| Compound | Theory | Remark | Theoretical gap with tail states [eV] |
|---|---|---|---|
| TiO$_{2}$-doped SiO$_{2}$ glass (10 mol% TiO$_{2}$) | r²SCAN | a learned potential made the glass | 4.189 |
| Al$_{0.63}$Si$_{0.37}$O$_{1.04}$N$_{0.43}$ glass | HSE06 | a learned potential made the glass | 4.365 |